## InGaV2O8 in C2/m
PBEsol results
G_Hill: 49.24 GPa
E_VRH: 125.3 GPa
highest Γ-point phonon frequency of the simulation cell: 942.9 cm-1
mixing energy relative to InVO4 and GaVO4 in the Cmcm structure: -0.953 meV/atom
ν_H: 0.272
longitudinal acoustic velocity (polycrystalline average): 5.859 km/s

## Hf2TiGeC4 in P3m1
PBEsol results
G_Hill: 48.66 GPa
E_VRH: 132.5 GPa
elastic constant C11: 237.2 GPa
elastic constant C12: 117.8 GPa
elastic constant C13: 128.7 GPa

## orthorhombic Hg2Mg2Te3Se in Fmm2
B3LYP+SOC results
G_Hill: 15.25 GPa
E_VRH: 40.10 GPa
highest Γ-point phonon frequency of the simulation cell: 255.9 cm-1
mixing energy relative to MgHgTe2 and MgHgSe2 in the P-4m2 structure: 6.751 meV/atom
ν_H: 0.315
longitudinal acoustic velocity (polycrystalline average): 3.189 km/s

## AgCuZnGeTe4 in I-4
PET-MAD-S 1.6 (machine-learned potential) results
G_Hill: 18.71 GPa
E_VRH: 49.68 GPa
elastic constant C11: 62.53 GPa
elastic constant C12: 39.81 GPa
elastic constant C13: 40.70 GPa
elastic constant C33: 63.88 GPa

## monoclinic Al6Ag in C2/m
MACE-MPA-0 (machine-learned potential) results
G_Hill: 23.82 GPa
E_VRH: 65.18 GPa
ν_H: 0.368
longitudinal acoustic velocity (polycrystalline average): 5.445 km/s
S-wave velocity of the polycrystalline material: 2.486 km/s
θ_D from elastic constants: 327.0 K

## Mg3BN3 in P4/mmm
vdW-DF-cx results
G_Hill: 51.65 GPa
E_VRH: 135.3 GPa
elastic constant C11: 279.0 GPa
elastic constant C12: 20.91 GPa
elastic constant C13: 49.98 GPa

## monoclinic TiZrPt2S4Se4 in C2/m
BEEF-vdW results
G_Hill: 13.67 GPa
E_VRH: 33.75 GPa
ν_H: 0.235

## triclinic InPS2Se2 in P1
PBEsol results
G_Hill: 11.70 GPa
E_VRH: 29.47 GPa
ν_H: 0.259
longitudinal acoustic velocity (polycrystalline average): 3.009 km/s
S-wave velocity of the polycrystalline material: 1.715 km/s